[r2SCAN+SOC] LiRuF6 in P312, No. 149: net spin moment = 0.37 μ_B/atom
[BEEF-vdW] TaTiCrRu in P4mm, No. 99: net spin moment = 0.13 μ_B/atom